Computed values

V2Nb2C3 (space group C2/m), Cr at the vanadium position (Cr(V)), 16.7% Cr | r²SCAN+rVV10 | N(E) within ~0.4 eV of E_F: 0.481 states/eV per atom